Computed values

r2SCAN on r2SCAN+rVV10 geometries predicts that a C atom (in C10H25HfN2O; bonded to O and 3 C) of the adsorbed product of the step O-Hf(NEtMe)3* + tBuOH → O-Hf(NEtMe)2(OtBu)* + HNEtMe (earlier: Hf(NEtMe)4 binds at O-H and loses NEtMe as HNEtMe) on α-cristobalite SiO2(101) slab with single (Q3) silanols at a coverage of 4.9 nm⁻² (adsorption density 0.61 nm⁻²) (remark: the product may have lower forms) has a ground-state Bader charge of C of 0.56 e, an atoms-in-molecules (AIM) charge on C with the core vacancy present and its charge counted of -0.54 e and a number of electrons gained by the adsorbate on core-hole formation from Bader analysis, which overestimates the charge transfer of 0.09.
PBE0-D3(BJ) predicts that the gas-phase reaction TiCp2(NMe2)2 → TiCp2H(NMe2) + MeN=CH2 (remark: not checked against measurements) has a ΔH^‡(298 K), single step of 190.9 kJ mol⁻¹ and an entropy of activation at 298 K and 1 bar (one step) of -17 J/(mol K).
r2SCAN on r2SCAN+rVV10 geometries predicts that a surface Ru atom (bonded to 6 Al and 4 Ru, and to Cl of the adsorbate; level with the adsorbate-free surface's top heavy atom; one of 2 alike) beside intact adsorbed MoO2Cl2 on bare, unpassivated (110) RuAl (adsorption density 1.00 nm⁻²) (remark: partly dissociated, with a bond stretched by over 18%; at best metastable, as a reacted form is lower) has a ground-state Bader charge of Ru of -1.60 e and an atoms-in-molecules (AIM) charge on Ru with the core vacancy present and its charge counted of -1.44 e.
harmonic transition-state theory on optB88-vdW//rev-vdW-DF2 predicts that the reaction cyclo[CCCHCHCH]* → CCHCHCHC* on Mo(110) precovered with 10.7 O per nm² (1.12 nm² surface supercell) (remark: the same calculation in rev-vdW-DF2 missed its lab check on clean surfaces' barriers; the layer has a lower arrangement that the search missed; the barrier may be far too high, as the path may not begin at the reactant's lowest pose; the layer rearranges into a higher form than its reference, and a lower one may exist) has a log10 of the rate constant of the forward reaction in s⁻¹ at 200 °C of 2.9, a log10 of the rate constant of the forward reaction in s⁻¹ at 300 °C of 4.7 and a log10 of the rate constant of the forward reaction in s⁻¹ at 400 °C of 5.9.